First-principles data

- Zr5TaGe4 in P4/m, tetragonal, neutral germanium self-interstitial, 30 atoms/cell: vdW-DF-C09 density of states within about 0.4 eV of the Fermi level 0.521 states/eV per atom
- ordered Mg0.5Cd0.5Se0.5Te0.5 (11-20) surface in R3m, rhombohedral, 6.6 Å slab: HISS+SOC calculated band gap 2.91 eV
- CsNaMgO2 (1 1 0) surface in C2/c, monoclinic, 10.0 Å slab: LDA ionization energy 2.70 eV
- 1T-TiSe2, manganese-on-titanium substitution, 1 out of 9: MACE-MPA-0 (machine-learned potential) (remark: doubtful: it includes the strain energy of another functional's geometry) substitution energy 2.04 eV
- ordered PbSnS0.5Se1.5 in P4mm, tetragonal: HLE16 calculated band gap 0.55 eV
- CsK2Sb (1 1 0) surface in Fm-3m, cubic, 12.1 Å slab: HSEsol calculated band gap 0.86 eV; vs experiment: bulk CsK2Sb (Fm-3m): band gap = 1.0 eV
- Ti2V4Pd3 in Fmm2, orthorhombic: HSE06 (remark: doubtful: it includes the strain energy of another functional's geometry) formation energy -0.18 eV/atom
- cubic CaSiO3 perovskite in Pm-3m, cubic, rhodium-on-silicon substitution, 1 out of 8: r²SCAN+D3(BJ)-ATM substitution energy 7.97 eV